Calculated properties

formula; functional; remark; result
LaPd3(100) deposited on Cu2ZnGeTe4(001); r2SCAN+rVV10; -; "shortest interfacial contact distance 2.37 Å; interfacial dipole shift 0.26 eV"
epitaxial SrF2 deposited on Si(111); r2SCAN+rVV10; not checked against measurements; out-of-plane static dielectric constant of the film 6.89
TiSb/3C-SiC(001) contact; DFT-r2SCAN; -; areal energy density of the interface 1.95 J/m2
vertical MoSeS/BiOBr heterostructure of monolayers; r2SCAN+rVV10 with HSE06 band edges; this method failed a lab check: barrier for holes; VBM of BiOBr relative to MoSeS -1.629 eV
Mg2Y/β-Ga2O3(010) contact; DFT-r2SCAN; -; areal energy density of the interface -3.18 J/m2
La/AlGaN2(10-10) contact; r2SCAN with HSE06 band edges; this method failed its lab check; "electron barrier height 1.62 eV; hole barrier height 2.56 eV"
1T'-MoTe2(001) deposited on cubic CdSe(110); r2SCAN+rVV10; -; "shortest interfacial contact distance 3.61 Å; interfacial dipole shift -0.18 eV"
CaB2O4(101) with a Nb(110) overlayer; r2SCAN+rVV10 with HSE06 band edges; this method failed a lab check: a barrier's change between two metals on one substrate; "electron barrier height 1.90 eV; hole barrier height 5.32 eV"
Ru(0001) deposited on MgCO3(10−14); r2SCAN+rVV10; this method failed a lab check: a work of adhesion's change between two substrates; "work of interfacial separation per unit area 0.67 J/m2; work of adhesion (capped at twice the metal surface energy) 0.67 J/m2; contact angle 142 deg"
SnO2(110) deposited on SrY2O4(001); r2SCAN+rVV10; -; "interface separation energy 1.45 J/m2; shortest interfacial contact distance 1.98 Å; interfacial dipole shift 1.46 eV"
Fm-3m SrO(100) on F-43m AlSb(110); r2SCAN+rVV10; -; "interface separation energy 0.76 J/m2; shortest interfacial contact distance 1.79 Å; interfacial dipole shift -3.12 eV"
MgO(100) with a Hf3Te2(001) overlayer; r2SCAN+rVV10 with HSE06 band edges; this method failed a lab check: a barrier's change between two metals on one substrate; "electron barrier height 4.55 eV; hole barrier height 2.14 eV"